Simulation summary

At the r2SCAN level, TcV₈ (I4/mmm) shows a shear modulus of 50 GPa and a Young's modulus of 140 GPa.
At the r2SCAN level, C₃Ga₂Ta₅ (R-3m) shows an elongation of the equilibrium shape of 1.25, a flatness of the equilibrium shape of 1, a share of the equilibrium shape on its main form of face of 47.8 %, a mean surface energy of the equilibrium shape of 2.30 J/m², a formation energy of a 5 nm particle of -0.360 eV per atom and a sphericity of the equilibrium shape of 0.92.
At the r2SCAN+rVV10 level, the (111) surface of GeTe₂ (I4/mcm) (remark: perhaps lowered by a distortion) shows a surface energy of 0.16 J/m2.
According to r2SCAN+rVV10, Br₄NaSb (P2/c) has an energy of formation of -1.00 eV/atom.